DFT results

Compound, Case, Method, Remark, Activation barrier for ferroelectric switching [meV per formula unit]
wurtzite AlN containing 8.33 at.% indium relative to total cations, "(0001) epitaxial film, 0% biaxial strain, alloy modeled by one Al₄₄In₄N₄₈ SQS, polarization reversal of 48 formula units along the lowest path found without constraints", r2SCAN+rVV10, not checked against measurements, 93.5
wurtzite AlN containing 16.7 at.% boron relative to total cations, "(0001) epitaxial film, 0% biaxial strain, alloy modeled by one Al₄₀B₈N₄₈ SQS, polarization reversal of 48 formula units along the lowest path found without constraints", DFT-PBEsol, not checked against measurements, 79.5